Formula & Space group & System & Theory & Remark & Result & experimental value \\
\hline
tetragonal In₂AlAs₃ & I-4m2 & - & PBEsol & - & length of lattice vector a 4.210 Å; unit-cell edge length c 17.82 Å; ρ_calc 5.064 g/cm3; ⟨d_NN⟩ 2.553 Å & - \\
rhombohedral AsFeO₃ & R3m & +4.5% shear deformation between [1-100] and [0001] & PBE & - & ⟨d_NN⟩ 1.865 Å; shortest bond length from O to its first coordination sphere 1.846 Å; longest O bond length in the first coordination shell 1.942 Å & - \\
orthorhombic NbTa₂Si₆ & C222 & - & RPBE & - & DOS within ~0.2 eV of E_F 0.368 states/eV per atom & - \\
tetragonal Sb₂TaOsO₈ & I-4 & - & AM05 & - & total magnetic moment per atom 0.06 μB/atom & - \\
monoclinic Cd₃Ga₂SnO₈ & Cm & +2% biaxial strain parallel to (100) & PBE+D3(BJ) & doubtful & hole effective mass m_h* harmonically averaged over directions 6.534 m₀ & - \\
Li2MnF6 & P-3m1 & -2% biaxial strain in the (0001) plane & PBEsol & - & total magnetic moment per atom 0.33 μB/atom & - \\
purple plague (AuAl₂) & - & - & r2SCAN & - & length of lattice vector a 6.010 Å; ρ_calc 7.677 g/cm3; ⟨d_NN⟩ 2.602 Å; shortest bond length from Al to its first coordination sphere 2.602 Å; longest Al bond length in the first coordination shell 2.602 Å & a = 6 Å (fluorite, 298 K), density 7.71 g/cm³ (fcc, X-ray density from lattice constant) \\
LuVO3 & Pm-3m & - & PET-OMat-S (machine-learned potential) & - & volume per atom 11.5 Å^3/atom & - \\
monoclinic K₂V₂O₅F₂ & C2/c & - & r2SCAN & - & largest local magnetic moment (spin contribution) 0.000 Bohr magnetons & - \\
Pt2Ni5 & R-3m & spins alternating (11-20) planes & PBEsol & doubtful & DOS within ~0.4 eV of E_F 1.961 states/eV per atom & - \\
rhombohedral Au₄InBi & R3 & at the lattice parameters of Au₄InSn & r2SCAN & - & ⟨d_NN⟩ 2.829 Å; average Bi-site bond length (16 nearest neighbors) 3.296 Å & - \\
willemite-II Si3N4 & I-43d & - & PW91 & doubtful & hole effective mass m_h* harmonically averaged over directions 1.351 m₀ & - \\
orthorhombic Pb₂TiSnO₆ & Pmm2 & - & SevenNet-l3i5 (machine-learned potential) & - & softest optical mode frequency at q = 0 (negative if unstable) -64.72 cm^-1 & - \\
monoclinic AgCrHfS₄ & P2/m & - & PBEsol & - & total magnetic moment per atom 0.43 μB/atom & - \\
orthorhombic CrMoN₂ & Pmm2 & - & SevenNet-0 (machine-learned potential) & - & softest optical mode frequency at q = 0 (negative if unstable) 127.4 cm^-1 & - \\
tetragonal MgZnO₂ & P4/mmm & +1.5% uniaxial deformation along [110] & PBEsol & - & softest optical mode frequency at q = 0 (negative if unstable) 169.2 cm^-1; average electronic part of the relative permittivity 4.290 & - \\